Simulation summary

GGA-PBE run on PtCu2 (space group P-3m1) finished: a = 2.698 Å, lattice parameter c = 6.397 Å
GGA-PBEsol run on Ti2Pt2GeSi (space group P-4m2), Ta_Ti (site 1 of 2), under -0.75% of biaxial strain in the (001) plane, 25% Ta finished: a = 4.124 Å, lattice parameter c = 6.014 Å, doped-site bond distance d_avg, averaged over the 4 nearest neighbours = 2.534 Å, per-atom volume change ΔV/V_0 = 1.235 %
GGA-PBEsol run on CoCuAl4 (space group P4/mmm) finished: a = 4.129 Å, lattice parameter c = 5.354 Å, density = 4.191 g/cc, mean nearest-neighbor separation = 2.444 Å, mean separation ⟨d⟩ between cobalt and its 10 closest neighbors = 2.483 Å
DFT-LDA run on Cd3Ga2SnO8 (space group Cm) finished: a = 18.00 Å, lattice parameter b = 3.316 Å, lattice parameter c = 5.892 Å, conventional unit-cell parameter β = 97.10 °
GGA-PBE run on MgZnGe2O6 (space group R3), Ga substituting for Ge (site 2 of 2), 12.5% Ga finished: a = 5.040 Å, lattice parameter c = 13.98 Å, doped-site bond distance d_avg, averaged over the 6 nearest neighbours = 2.006 Å, per-atom volume change ΔV/V_0 = 0.330 %
r²SCAN run on CoCr2O4 (space group I4_1/amd), Sb_Co, 1 in 4 finished: a = 5.982 Å, lattice parameter c = 8.423 Å, doped-site bond distance d_avg, averaged over the 4 nearest neighbours = 2.117 Å, per-atom volume change ΔV/V_0 = 4.516 %
DFT-LDA run on InAl4As4Sb (space group Imm2), Si substituting for Al (site 2 of 4), 1 in 12 finished: a = 4.102 Å, lattice parameter b = 4.130 Å, lattice parameter c = 28.98 Å, doped-site bond distance d_avg, averaged over the 4 nearest neighbours = 2.507 Å, per-atom volume change ΔV/V_0 = -0.244 %
GGA-PBE run on Ir2AgCu2Al5 (space group Cm) finished: a = 12.45 Å, lattice parameter b = 4.198 Å, lattice parameter c = 7.012 Å
GGA-PBEsol run on Fe2Co3Ni3 (space group P4mm) finished: a = 3.487 Å, lattice parameter c = 6.959 Å
GGA-PBE run on InAuSb2 (space group R3m), Sn substituting for In, 1 in 7 finished: a = 4.496 Å, lattice parameter c = 22.67 Å, doped-site bond distance d_avg, averaged over the 4 nearest neighbours = 2.858 Å, per-atom volume change ΔV/V_0 = 0.010 %
PBE+D3(BJ) run on BiSb3Se6 (space group Cm) finished: a = 7.028 Å, lattice parameter b = 4.053 Å, lattice parameter c = 18.88 Å, density = 6.521 g/cc, mean nearest-neighbor separation = 2.848 Å, mean separation ⟨d⟩ between bismuth and its 6 closest neighbors = 2.953 Å
r²SCAN run on TiSi2C3 (space group P6_3mc), N_C (next to 4 Si), 5.56% N finished: a = 3.133 Å, lattice parameter c = 15.78 Å, doped-site bond distance d_avg, averaged over the 4 nearest neighbours = 1.934 Å, per-atom volume change ΔV/V_0 = -0.546 %
GGA-PBEsol run on CdZn3Se2Te2 (space group Pm), Ga_Zn (site 3 of 3), 1 in 12 finished: a = 7.334 Å, lattice parameter b = 4.250 Å, lattice parameter c = 7.328 Å, doped-site bond distance d_avg, averaged over the 4 nearest neighbours = 2.661 Å, per-atom volume change ΔV/V_0 = 1.144 %
GGA-PBEsol run on AgNaBr2 (space group R-3m) finished: a = 4.144 Å, lattice parameter c = 19.67 Å
GGA-PBEsol run on CdBe3SSe3 (space group R3m), I substituting for S, 1 in 4 finished: a = 7.628 Å, lattice parameter c = 9.198 Å, doped-site bond distance d_avg, averaged over the 3 nearest neighbours = 2.653 Å, per-atom volume change ΔV/V_0 = 3.011 %
GGA-PBE run on ordered In0.8Ga0.2As (space group Cm) finished: a = 7.467 Å, lattice parameter b = 21.57 Å, lattice parameter c = 4.312 Å
GGA-PBEsol run on Co2PdNiGe4 (space group Pm) finished: a = 5.377 Å, lattice parameter b = 3.377 Å, lattice parameter c = 5.978 Å, conventional unit-cell parameter β = 90.49 °
GGA-PBEsol run on NbMo5 (space group Cmmm) finished: a = 3.148 Å, lattice parameter b = 4.467 Å, lattice parameter c = 13.34 Å, density = 10.14 g/cc, mean nearest-neighbor separation = 2.699 Å, shortest interatomic distance = 2.689 Å
DFT-LDA run on LaCo2Ge (space group R-3m) finished: a = 4.043 Å, lattice parameter c = 14.28 Å, density = 8.117 g/cc, mean nearest-neighbor separation = 2.447 Å, mean separation ⟨d⟩ between cobalt and its 7 closest neighbors = 2.439 Å
r²SCAN run on PbSi4C5 (space group I-4) finished: a = 7.136 Å, lattice parameter c = 4.539 Å
DFT-LDA run on Ge2Si4C (space group Cm), Mg_Si (site 1 of 8), 1 in 16 finished: a = 12.32 Å, lattice parameter b = 3.516 Å, lattice parameter c = 11.21 Å, mean nearest-neighbor distance d_NN of the dopant site = 2.081 Å, per-atom volume change ΔV/V_0 = 0.925 %
r²SCAN run on CsAgF3 (space group I4/mcm), Rb_Cs, 1 in 6 finished: a = 6.322 Å, lattice parameter c = 8.692 Å, doped-site bond distance d_avg, averaged over the 12 nearest neighbours = 3.091 Å, per-atom volume change ΔV/V_0 = -1.105 %
GGA-PBEsol run on ordered Sn0.3Ge0.7 (space group Cm) finished: a = 7.244 Å, lattice parameter b = 4.182 Å, lattice parameter c = 17.54 Å
PBE+D3(BJ) run on ordered In0.5Ga0.5S (space group R3m) finished: a = 3.725 Å, lattice parameter c = 23.70 Å